Calculated properties

With r2SCAN, we obtain for CuAgIn (space group Ima2) a color coordinate L* of 90, an a* of 0.00, a CIELAB b* of 0.00 and a chroma C* of 0.00.